DFT results

We ran r2SCAN on monoclinic TlPS2Se2 (C2, no. 5) and found that its direction-averaged hole mass m_h (harmonic mean) is 0.628 m_0. We ran r2SCAN on trigonal BeBaSbH (P3m1, no. 156) (remark: doubtful) and found that its direction-averaged hole mass m_h (harmonic mean) is 0.512 m_0. When tetragonal Nb3Sr2NaO10 (P4/mmm, no. 123) is calculated with PBEsol (remark: doubtful), the direction-averaged hole mass m_h (harmonic mean) is 1.979 m_0. When ScNaSSe (R3m) is calculated with LAK (remark: doubtful), the direction-averaged hole mass m_h (harmonic mean) is 0.515 m_0. When rhombohedral Ge2Bi2STe4 (R3m, no. 160) is calculated with r2SCAN+rVV10, the direction-averaged hole mass m_h (harmonic mean) is 0.800 m_0. When rhombohedral Cd2YAsO6 (R3, no. 146) is calculated with MGGAC, the direction-averaged hole mass m_h (harmonic mean) is 2.814 m_0. We ran TASK on trigonal Ga3In3Y2N8 (P3m1, no. 156) and found that its direction-averaged hole mass m_h (harmonic mean) is 0.592 m_0. When trigonal Al4SrBaO8 (P-31m, no. 162) is calculated with r2SCAN+D4, the direction-averaged hole mass m_h (harmonic mean) is 2.323 m_0. When tetragonal In4PAsSb2 (I-42m, no. 121) is calculated with TASK, the direction-averaged hole mass m_h (harmonic mean) is 0.070 m_0. When rhombohedral InZnPS (R3m, no. 160) is calculated with mBJ, the direction-averaged hole mass m_h (harmonic mean) is 0.342 m_0. When MgSeO4 (Pmn21) is calculated with BLYP, the direction-averaged hole mass m_h (harmonic mean) is 2.461 m_0. When Ti4Ni4In2BiSb (I-4) is calculated with PBEsol, the direction-averaged hole mass m_h (harmonic mean) is 0.929 m_0, the Hill-averaged shear modulus G_H is 66.77 GPa, the aggregate Young's modulus Y (VRH) is 171.3 GPa, the maximum zone-centre vibrational frequency of the computational cell is 263.2 cm^-1, the alloy formation enthalpy from the I-42d parent compounds Ti2Ni2InSb and Ti2Ni2InBi is 0.822 meV/atom and the Poisson's ratio (Voigt–Reuss–Hill average) is 0.283. When InSiS3 (P-31m) is calculated with rVV10, the direction-averaged hole mass m_h (harmonic mean) is 1.327 m_0, the Hill-averaged shear modulus G_H is 17.94 GPa, the aggregate Young's modulus Y (VRH) is 46.03 GPa, the single-crystal elastic constant C11 is 112.1 GPa, the single-crystal elastic constant C12 is 36.01 GPa and the single-crystal elastic constant C13 is 10.08 GPa. We ran MS-PBEl on monoclinic TiCdCu2S2Se2 (C2, no. 5) (remark: doubtful) and found that its direction-averaged hole mass m_h (harmonic mean) is 0.942 m_0. When trigonal MgPb2I6 (P-31m, no. 162) is calculated with SCAN+rVV10, the direction-averaged hole mass m_h (harmonic mean) is 0.633 m_0. When CaB2Se4 (Cccm) is calculated with PBEsol (remark: doubtful), the direction-averaged hole mass m_h (harmonic mean) is 0.498 m_0. We ran mBJ on orthorhombic ZrAuAgLi2S4 (I222, no. 23) and found that its direction-averaged hole mass m_h (harmonic mean) is 0.962 m_0. When PbTaNbO6 (Cm) is calculated with r2SCAN+rVV10 (remark: doubtful), the direction-averaged hole mass m_h (harmonic mean) is 0.725 m_0. When Cs2KRbTe2 (P-4m2) is calculated with r2SCAN (remark: doubtful), the direction-averaged hole mass m_h (harmonic mean) is 2.213 m_0. We ran EV93 on orthorhombic La2SeSCl2 (Pmn2_1, no. 31) and found that its direction-averaged hole mass m_h (harmonic mean) is 0.817 m_0. When Y2Se3 (R-3c) is calculated with PBEsol, the direction-averaged hole mass m_h (harmonic mean) is 0.417 m_0, the Hill-averaged shear modulus G_H is 20.10 GPa, the aggregate Young's modulus Y (VRH) is 54.60 GPa, the single-crystal elastic constant C11 is 89.56 GPa and the single-crystal elastic constant C12 is 56.78 GPa. We ran optB88-vdW on MgSn3O4 (Pmm2) and found that its direction-averaged hole mass m_h (harmonic mean) is 0.628 m_0. When tetragonal GaAg2YS4 (I-4, no. 82) is calculated with r2SCAN+D3(BJ)-ATM, the direction-averaged hole mass m_h (harmonic mean) is 1.980 m_0. When monoclinic PtZnSrO4 (P2/m, no. 10) is calculated with HSE06 (remark: doubtful), the direction-averaged hole mass m_h (harmonic mean) is 1.085 m_0. We ran r2SCAN on triclinic SnGaKSeS3 (P1, no. 1) and found that its direction-averaged hole mass m_h (harmonic mean) is 1.064 m_0. We ran r2SCAN+D3(BJ)-ATM on monoclinic Sn2Cd2Mg2Se5S (Cm, no. 8) and found that its direction-averaged hole mass m_h (harmonic mean) is 0.453 m_0 and its alloy formation enthalpy from the P3m1 parent compounds MgCdSnS3 and MgCdSnSe3 is 2.227 meV/atom. When Ba2AuP (R-3m) is calculated with PBEsol (remark: doubtful), the direction-averaged hole mass m_h (harmonic mean) is 1.849 m_0. We ran r2SCAN+D4 on tetragonal Al2SSe2 (I4_1md, no. 109) and found that its direction-averaged hole mass m_h (harmonic mean) is 0.533 m_0. When monoclinic AlYCl6 (C2, no. 5) is calculated with TASK (remark: doubtful), the direction-averaged hole mass m_h (harmonic mean) is 4.096 m_0. We ran r2SCAN+D3(BJ) on tetragonal Ga4PAs2Sb (P-4m2, no. 115) and found that its direction-averaged hole mass m_h (harmonic mean) is 0.132 m_0. When rhombohedral Zn4HgS2Se3 (R3m, no. 160) is calculated with PBEsol, the direction-averaged hole mass m_h (harmonic mean) is 0.239 m_0. When cubic BiCdCaNa (F-43m, no. 216) is calculated with r2SCAN (remark: doubtful: the gap is so narrow that the bands may be inverted), the direction-averaged hole mass m_h (harmonic mean) is 0.389 m_0.